DFT results

An ordered monolayer of the thiol C6H5F9S (R-SH → RS* + ½ H2, R = 1H,1H,2H,2H-perfluorohexyl) on bare (111)-oriented iridium surface (packing density 2.24 molecules/nm², 1 per supercell) was studied in r2SCAN+rVV10 on rev-vdW-DF2 geometries (remark: this kind of calculation missed its lab check; such changes were mostly too negative), where its work function change upon coating equals -0.46 eV. Within optB88-vdW on rev-vdW-DF2 geometries, an ordered monolayer of the amine C8H19N (R-NH2 → RNH2*, R = octyl) on bare WC(0001), ending in W (packing density 5.47 molecules/nm², 2 per supercell) (remark: this kind of calculation missed its lab check; such changes were mostly too negative; noisy by about 0.05 eV) is found to have a work function change upon coating of -3.06 eV. Within BEEF-vdW on rev-vdW-DF2 geometries, an ordered monolayer of the thiol C4H10S (R-SH → RS* + ½ H2, R = butyl) on bare (100) surface of ZrN (packing density 3.18 molecules/nm², 1 per supercell) (remark: this kind of calculation missed its lab check; such changes were mostly too negative) is found to have a work function change upon coating of 0.82 eV. An ordered monolayer of the carboxylic acid C12H24O2 (R-COOH → RCOO* + ½ H2, R = undecyl) on bare (110) surface of NiAl (packing density 3.46 molecules/nm², 2 per supercell) was studied in BEEF-vdW on rev-vdW-DF2 geometries (remark: this kind of calculation missed its lab check; such changes were mostly too negative), where its work function change upon coating equals -1.50 eV. Within rev-vdW-DF2, an ordered monolayer of the sulfonic acid C6H6O3S (R-SO3H → RSO3* + ½ H2, R = phenyl) on bare (110)-oriented tantalum surface (packing density 4.35 molecules/nm², 2 per supercell) (remark: this kind of calculation missed its lab check; such changes were mostly too negative; its size may be too small, as electrons may leak into the layer) is found to have a work function change upon coating of -3.09 eV. Within BEEF-vdW on rev-vdW-DF2 geometries, an ordered monolayer of the carboxylic acid C5H10O2 (R-COOH → RCOO* + H*, R = butyl, H* on a surface anion) on pristine (0001) face of the α polymorph of Al₂O₃ (packing density 3.41 molecules/nm², 2 per supercell) (remark: this kind of calculation missed its lab check; such changes were mostly too negative) is found to have a coating-induced work function change Δφ from the vacuum level shift under flat-band conditions of -0.64 eV. Within rev-vdW-DF2, an ordered monolayer of the alcohol C12H26O (R-OH → RO* + H*, R = dodecyl, H* on a surface anion) on bare tetragonal SrTiO3(001), SrO-ended (packing density 3.3 molecules/nm², 1 per supercell) (remark: this kind of calculation missed its lab check; such changes were mostly too negative) is found to have a coating-induced work function change Δφ from the vacuum level shift under flat-band conditions of 1.22 eV. An ordered monolayer of the phosphonic acid C12H11O3P (R-PO(OH)2 → RPO3H* + H*, R = biphenyl-4-yl, H* on a surface anion) on bare m-ZrO₂(-111) surface (packing density 2.25 molecules/nm², 1 per supercell) was studied in BEEF-vdW on rev-vdW-DF2 geometries (remark: this kind of calculation missed its lab check; such changes were mostly too negative; protons moved, so the layer isn't quite the equation's product), where its coating-induced work function change Δφ from the vacuum level shift under flat-band conditions equals -1.16 eV. An ordered monolayer of the thiol C2H6S (R-SH → RS* + H*, R = ethyl, H* on a surface anion) on clean wurtzite ZnO(10-10) slab (packing density 3.98 molecules/nm², 2 per supercell) was studied in optB88-vdW on rev-vdW-DF2 geometries (remark: this kind of calculation missed its lab check; such changes were mostly too negative), where its coating-induced work function change Δφ from the vacuum level shift under flat-band conditions equals -0.67 eV. Within r2SCAN+rVV10 on rev-vdW-DF2 geometries, an ordered monolayer of the phosphonic acid C7H9O3P (R-PO(OH)2 → RPO3H* + ½ H2, R = benzyl) on bare Co(0001) (4.76 molecules per nm², 2 per cell) (remark: this kind of calculation missed its lab check; such changes were mostly too negative) is found to have a work function change upon coating of -1.55 eV. Within BEEF-vdW on rev-vdW-DF2 geometries, an ordered monolayer of the carboxylic acid C12H25NO2 (R-COOH → RCOO* + H*, R = 11-aminoundecyl, H* on a surface anion) on bare m-HfO₂(001) surface (packing density 2.53 molecules/nm², 2 per supercell) (remark: this kind of calculation missed its lab check; such changes were mostly too negative; the surface may rebuild to a lower form; includes a rearrangement of the surface) is found to have a coating-induced work function change Δφ from the vacuum level shift under flat-band conditions of -1.38 eV. Within optB88-vdW on rev-vdW-DF2 geometries, an ordered monolayer of the thiol C6HF5S (R-SH → RS* + ½ H2, R = pentafluorophenyl) on bare (110) surface of RuAl (packing density 2.66 molecules/nm², 1 per supercell) (remark: this kind of calculation missed its lab check; r2SCAN+rVV10's magnetism here may be an artefact; such changes were mostly too negative; noisy by about 0.05 eV; a packing with broken molecules is lower, so the layer may not last) is found to have a work function change upon coating of 0.26 eV. An ordered monolayer of the alkyne C6H10 (R-C≡CH → RCC* + ½ H2, R = butyl) on bare (111)-oriented aluminum surface (packing density 4.84 molecules/nm², 1 per supercell) was studied in BEEF-vdW on rev-vdW-DF2 geometries (remark: this kind of calculation missed its lab check; such changes were mostly too negative; a thicker slab binds a little more weakly), where its work function change upon coating equals -1.33 eV. An ordered monolayer of the phosphonic acid C10H6F17O3P (R-PO(OH)2 → RPO3H* + ½ H2, R = 1H,1H,2H,2H-perfluorodecyl) on bare (110)-oriented copper surface (packing density 3.72 molecules/nm², 2 per supercell) was studied in optB88-vdW on rev-vdW-DF2 geometries (remark: this kind of calculation missed its lab check; such changes were mostly too negative; noisy by about 0.05 eV; a thicker slab binds a little more weakly), where its work function change upon coating equals 0.98 eV. An ordered monolayer of the phosphonic acid C4H11O3P (R-PO(OH)2 → RPO3* + H2, R = butyl) on bare (111)-oriented silver surface (packing density 4.63 molecules/nm², 1 per supercell) was studied in rev-vdW-DF2 (remark: this kind of calculation missed its lab check; such changes were mostly too negative), where its work function change upon coating equals 0.42 eV. Within optB88-vdW on rev-vdW-DF2 geometries, an ordered monolayer of the carboxylic acid C7H6O2 (R-COOH → RCOO* + H*, R = phenyl, H* on a surface anion) on bare rutile GeO2(110) (3.74 molecules per nm², 2 per cell) (remark: this kind of calculation missed its lab check; sensitive to the slab's thickness; such changes were mostly too negative) is found to have a coating-induced work function change Δφ from the vacuum level shift under flat-band conditions of -2.82 eV. Within rev-vdW-DF2, an ordered monolayer of the carboxylic acid C12H25NO2 (R-COOH → RCOO* + H*, R = 11-aminoundecyl, H* on a surface anion) on bare anatase TiO2(101) (2.58 molecules per nm², 1 per cell) (remark: this kind of calculation missed its lab check; such changes were mostly too negative) is found to have a coating-induced work function change Δφ from the vacuum level shift under flat-band conditions of -1.32 eV. Within rev-vdW-DF2, an ordered monolayer of the phosphonic acid C11H25O3P (R-PO(OH)2 → RPO3H* + ½ H2, R = undecyl) on bare (111)-oriented platinum surface (packing density 3.75 molecules/nm², 1 per supercell) (remark: this kind of calculation missed its lab check; such changes were mostly too negative) is found to have a work function change upon coating of -1.71 eV. Within r2SCAN+rVV10 on rev-vdW-DF2 geometries, an ordered monolayer of the phosphonic acid C7H9O3P (R-PO(OH)2 → RPO3H* + H*, R = benzyl, H* on a surface anion) on bare (10-10) surface of GaN (packing density 2.43 molecules/nm², 2 per supercell) (remark: this kind of calculation missed its lab check; such changes were mostly too negative; protons moved, so the layer isn't quite the equation's product) is found to have a coating-induced work function change Δφ from the vacuum level shift under flat-band conditions of 0.40 eV. An ordered monolayer of the carboxylic acid C13H26O2 (R-COOH → RCOO* + ½ H2, R = dodecyl) on bare (0001)-oriented rhenium surface (packing density 4.36 molecules/nm², 2 per supercell) was studied in optB88-vdW on rev-vdW-DF2 geometries (remark: this kind of calculation missed its lab check; such changes were mostly too negative; noisy by about 0.05 eV), where its work function change upon coating equals -1.67 eV. An ordered monolayer of the phosphonic acid C6H7O3P (R-PO(OH)2 → RPO3* + H2, R = phenyl) on bare Ni(111) (3.21 molecules per nm², 1 per cell) was studied in rev-vdW-DF2 (remark: this kind of calculation missed its lab check; such changes were mostly too negative), where its work function change upon coating equals -1.28 eV. An ordered monolayer of the alkene C20H40 (Si-H* + R-CH=CH2 → Si-CH2CH2R*, R = octadecyl) on hydrogen-terminated silicon (110) surface with a single hydrogen atom on every outermost silicon atom (packing density 4.79 molecules/nm², 2 per supercell) was studied in r2SCAN+rVV10 on rev-vdW-DF2 geometries (remark: this kind of calculation missed its lab check; such changes were mostly too negative), where its coating-induced work function change Δφ from the vacuum level shift under flat-band conditions equals -0.73 eV. Within BEEF-vdW on rev-vdW-DF2 geometries, an ordered monolayer of the sulfonic acid C8H18O3S (R-SO3H → RSO3* + ½ H2, R = octyl) on bare (111)-oriented rhodium surface (packing density 3.22 molecules/nm², 1 per supercell) (remark: this kind of calculation missed its lab check; such changes were mostly too negative) is found to have a work function change upon coating of -2.03 eV. An ordered monolayer of the thiol C6H6S (R-SH → RS* + H*, R = phenyl, H* on a surface anion) on bare (110) surface of RuO₂ (packing density 5.1 molecules/nm², 2 per supercell) was studied in BEEF-vdW on rev-vdW-DF2 geometries (remark: this kind of calculation missed its lab check; r2SCAN+rVV10's magnetism here may be an artefact; such changes were mostly too negative; without spin, though the layer may be magnetic), where its work function change upon coating equals -2.00 eV.